Calculated properties

[transition-state theory on optB88-vdW//r²SCAN+rVV10] amorphous SiO2 surface with an OH density of 4.1 nm⁻², reaction AlMe3 → AlC2H6* + CH3* (AlMe3 = trimethylaluminium), A = 1.45 nm², P = 10 Pa (remark: r2SCAN+rVV10 missed its lab check on sticking probabilities; one patch of a glass that a learned potential made; the slab has a lower form; with estimated vibrations): log10(k/s⁻¹) from the adsorbed state at 250 °C = -12.5
[transition-state theory on optB88-vdW//r²SCAN+rVV10] a-Si3N4 with 4.3 NH2/nm² and 4.3 NH/nm², reaction [C7H5O2]* + MoCl5 → Cl* + [C7H5O2]MoCl4 at a full inhibitor layer of benzoic acid (bound by PhCOOH + NH2* → C7H5O2* + NH3; 4.3 per nm²), A = 1.16 nm², P = 10 Pa (remark: not checked against measurements; from a constrained structure, not a true saddle; its edge-sharing tetrahedra may be unusually reactive; one patch of a glass that a learned potential made; the slab has a lower form; with estimated vibrations): log10(k/s⁻¹) from the adsorbed state at 400 °C = -21.1